1. NH2/NH-terminated β-Si3N4(0001) with 6.0 NH2 nm⁻² and 6.0 NH nm⁻², Mo atom (in F4H3MoN2; bonded to 4 F and N, and to N of the surface) of the adsorbed product of the step N-MoF5* + N2H4 → N-MoF4(NHNH2)* + HF (earlier: MoF6 binds at N-H and loses F as HF), adsorbed at a surface density of 0.67 × 10¹⁴ per cm²: r²SCAN+rVV10 (remark: the product may have lower forms) shortest bond length Mo-F 1.94 Å, longest bond length Mo-F 1.97 Å, bond length Mo-N 1.95 Å, bond length Mo-N (to the surface) 1.77 Å, height above the adsorbate-free surface's top heavy atom 1.5 Å
2. hydroxylated alpha-phase Al2O3 (0001) with 15.3 × 10¹⁴ bridging OH groups per cm², Mo atom (in F4HMoO; bonded to 4 F and O, and to O of the surface) of the adsorbed product of the step O-MoF5* + H2O → O-MoF4(OH)* + HF (earlier: MoF6 binds at O-H and loses F as HF), adsorbed at a surface density of 0.73 × 10¹⁴ per cm²: r²SCAN+rVV10 (remark: the product may have lower forms) shortest bond length Mo-F 1.84 Å, longest bond length Mo-F 1.90 Å, bond length Mo-O 1.93 Å, bond length Mo-O (to the surface) 1.75 Å, height above the adsorbate-free surface's top heavy atom 2.3 Å
3. OH-terminated amorphous InGaZnO4 (6.9 OH nm⁻²), Mo atom (bonded to 6 F, and to O of the surface) of intact adsorbed MoF6, adsorbed at a surface density of 0.86 × 10¹⁴ per cm²: r²SCAN+rVV10 (remark: one small patch, and a learned potential made the glass; the surface is metastable, as it has a lower form; at best metastable, as a reacted form is lower; a bond of the surface opens) shortest bond length Mo-F 1.84 Å, longest bond length Mo-F 2.09 Å, bond length Mo-O (to the surface) 1.75 Å, height above the adsorbate-free surface's top heavy atom 1.0 Å
4. pristine W(110), Mo atom (bonded to 6 F) of intact adsorbed MoF6, adsorbed at a surface density of 0.88 × 10¹⁴ per cm²: r²SCAN+rVV10 (remark: partly dissociated, with a bond stretched by over 18%; at best metastable, as a reacted form is lower) shortest bond length Mo-F 1.85 Å, longest bond length Mo-F 2.28 Å, height above the adsorbate-free surface's top heavy atom 2.7 Å